At the r2SCAN+rVV10 level, the (0001) surface of K2Ba5F12 (space group R-3m) shows an ionization potential of 5.58 eV. At the DFT (r2SCAN) level, CuAgAl (space group P4/nmm, #129) shows a volume of 14.6 Å³ per atom. According to r2SCAN+rVV10, InAsTe3 (space group P21/m) has a density of 6.32 g/cm³, an energy above competing phases of 25 meV/atom, a cohesive energy of 2.84 eV/atom and a states at Fermi level of 0.02 per eV per atom. According to DFT (r2SCAN), chalcopyrite BeSiN$_{2}$ has a density-of-states mass of the electrons of 0.39 mₑ, a density-of-states mass of the holes of 4.62 mₑ, an electrons' least distance to the next band, among the states near their edge of 0.00 eV, an electron mass in the lightest direction of 0.31 mₑ, an electron mass in the heaviest direction of 0.54 mₑ and a distance from the electrons' edge to the other spin's of 0.00 eV. In the lab, SnWO4 (β, P213) shows an optical gap of 2.91 eV (powder, microcubes). At the DFT (r2SCAN) level, SnWO$_{4}$ (space group C2/c, #15) shows a calculated band gap of 2.74 eV. At the hybrid DFT (HSE06) level, Pb$_{2}$InTe$_{2}$Br (space group P2$_{1}$/m, #11) shows a calculated band gap of 0.98 eV. At the DFT (r2SCAN) level, Er$_{4}$BiSb$_{3}$ (space group Pm$\bar{3}$m, #221) shows a formation energy of -1.27 eV per atom. According to DFT (r2SCAN), cubic YHO (space group F$\bar{4}$3m, #216) has a volume of 12.2 Å³ per atom. According to DFT (r2SCAN), the Lu$_{4}$ZrN$_{4}$(001) surface (space group C2/m, #12) has a work function of 3.29 eV. At the DFT (r2SCAN) level, LaMgBePN$_{4}$ (space group P3$_{1}$, #144) shows a net magnetic moment of 0.00 μB per atom. At the r2SCAN+rVV10 level, AcCuSb$_{2}$ (space group P4/nmm, #129) shows a density of 8.35 g/cm³, an energy above competing phases of -11 meV/atom, a cohesive energy of 4.20 eV/atom and a states at Fermi level of 0.37 per eV per atom. According to DFT (r2SCAN), La$_{8}$Ti$_{7}$SnRuSb$_{7}$O$_{48}$ (space group P312, #149) has a volume of 13.7 Å³ per atom.